Calculated properties

Task: estimate the ωB97X-D3(BJ) result for gaseous Fe(acac)3 (name: tris(acetylacetonato)iron).
Answer: Hirshfeld charge on the Fe atom 0.58 e, least positive Hirshfeld charge on one acetylacetonato ligand -0.20 e, most positive Hirshfeld charge on one acetylacetonato ligand -0.18 e, Hirshfeld spin population on the Fe atom 4.25, lowest Hirshfeld spin population on one acetylacetonato ligand 0.25 and highest Hirshfeld spin population on one acetylacetonato ligand 0.26